First-principles data

Ir₃Mo (P6₃/mmc), (0001) slab, thickness t = 8.7 Å by r2SCAN+SOC → surface energy 2.7 J/m²
TlBa₂PCl₂ (P6̄m2), neutral antisite Tl on the Ba sublattice, cell size N_atoms = 24 by AM05 → calculated gap between filled and empty levels 0.127 eV
NiCo₅PdMn (Amm2) by DFT-PBEsol → density of states within about 0.4 eV of the Fermi level 1.321 states/eV per atom, spin polarisation near the Fermi level -25.18 %, largest spin moment on one atom 2.634 μB, energy of mixing from MnPdNi6 and MnPdCo6 in the P-6m2 structure -0.046 meV/atom
Pt₂Sn₂SSe₇ (Cm), sheet, 2 layers thick by rVV10 (remark: doubtful) → electron affinity 4.9 eV
MnZn₂PN₄ (Fmm2), Sn substituting for P, sublattice concentration 1/4 by DFT-PBEsol (remark: doubtful) → net spin moment of the cell 0.074 μB, largest spin moment on one atom 3.424 μB
FeCs₄O₃ (P1̄), neutral O self-interstitial, cell size N_atoms = 32 by hybrid DFT (HSE06) (remark: doubtful) → calculated widest gap near the Fermi level 1.636 eV
GaCo₃Fe₂ (P2/m) by DFT (r2SCAN) → lattice constant a 4.004 Å, lattice constant b 2.855 Å, lattice constant c 6.338 Å, density 8.652 g/cm³, mean distance to the nearest neighbour 2.434 Å, mean distance from Ga to its 8 nearest neighbours 2.485 Å
BiAgTe₂ (R3̄m), neutral Te monovacancy, 28-site supercell, all Δμ = 0 relative to the elemental phases by PET-OMAD-S (machine-learned potential) → formation energy 1.5 eV